{"formula": "WMoSe3Te", "sg": "P-6m2, hexagonal", "case": "neutral Se vacancy (site 1 of 3), cell size N_atoms = 48", "xc": "DD-RSH-CAM", "calculated largest spacing between adjacent energy levels near the Fermi level [eV]": 0.356, "calculated energy gap between occupied and unoccupied states [eV]": 0.356}